Formula; Symmetry; Theory; Remark; Result
K2CuRhCl6; Fm-3m; r²SCAN; -; formation energy -1.4 eV per atom
Ta2MnRu; P4/mmm; r²SCAN; -; resistivity times mean free path along worst axis 10.4 ×10⁻¹⁶ Ω m²
Ca3PdIn3Sn2 intermetallic; No. 189; r²SCAN; -; "mean Bader charge (Ca) 1.37 e; mean Bader charge (Pd) -1.15 e; mean Bader charge (In) -0.10 e; mean Bader charge (Sn) -1.32 e"
Sr8In2Ga; C2/m; r²SCAN; -; "mean Bader basin volume (Sr) 28.0 Å³; mean Bader basin volume (In) 73.7 Å³; mean Bader basin volume (Ga) 71.9 Å³"
sodium indium neptunium bromide (NaInNpBr6); No. 163; r2SCAN+U; -; "electrons per atom (filled shells, In 5s) 1.9; band centre from the valence band top (filled shells, In 5s) -2.23 eV; electrons per atom (filled shells, In 5p) 0.8; electrons per atom (filled shells, Np 6d) 2.2; electrons per atom (filled shells, Np 5f) 3.8; band centre from the valence band top (filled shells, Np 5f) -1.91 eV"
magnesium palladium antimonide (MgPd2Sb); No. 123; r²SCAN; -; "states at the Fermi level per eV per atom of its element (Pd 4d) 0.22; states at the Fermi level per eV per atom of its element (Sb 5s) 0.097; states at the Fermi level per eV per atom of its element (Sb 5p) 0.47"
Fe3Co4Si; I4/mmm; r²SCAN; -; "nearest neighbours (Fe–Co) 2.43 Å; nearest neighbours (Co–Si) 2.44 Å"
sodium protactinium hafnium telluride (Na3PaHf2Te6); No. 2; r2SCAN+rVV10; -; volume 29 Å³ per atom
Ca3Zn3Ga intermetallic; No. 12; r²SCAN; -; "absorption of a small sphere in water (400 to 700 nm) 29 μm²/μm³; absorption of a small sphere in water (700 to 1350 nm) 5.3 μm²/μm³"
Ca3Cu2Au4 intermetallic; No. 12; r²SCAN; metallic, and in good metals electrons carry most of the heat; "bulk over shear modulus 3.06; longitudinal sound speed 3.34 km/s; transverse sound speed 1.59 km/s; mean sound speed 1.79 km/s; Debye temperature 193 K; minimum lattice thermal conductivity 0.47 W/(m K)"
cesium silver palladium bromide (CsAgPdBr6); No. 149; r2SCAN+rVV10; -; "energy above hull 107 meV/atom; cohesive energy 2.60 eV/atom; density 4.18 g/cm³"
RhAuSn4 intermetallic; No. 123; r²SCAN; -; "shear modulus 23.9 GPa; Young's modulus 65.9 GPa; Poisson ratio 0.38; density 9.30 g/cm³; hydrostatic bulk modulus 91.9 GPa; universal anisotropy index 0.04"
Mg2HfAl5 intermetallic; No. 139; r²SCAN; -; volume 18 Å³ per atom
Sc5Hf2Zr4 intermetallic; No. 12; r²SCAN; -; "colour CIELAB (L*) 78; colour CIELAB (a*) 0.00; colour CIELAB (b*) 0.00; colour CIELAB (C*) 1"
Fe3Al9Si; P63/mmc; r²SCAN; -; "electrons per atom (filled shells, Fe 3d) 7.1; band centre from the Fermi level (filled shells, Fe 3d) -2.22 eV; electrons per atom (filled shells, Al 3p) 2.2; band centre from the Fermi level (filled shells, Al 3p) -4.59 eV; electrons per atom (filled shells, Si 3p) 3.0; band centre from the Fermi level (filled shells, Si 3p) -5.07 eV"
barium indium germanide (Ba2In3Ge2); No. 12; r²SCAN; -; "permittivity at 633 nm (ε1) -6.2; permittivity at 633 nm (ε2) 21"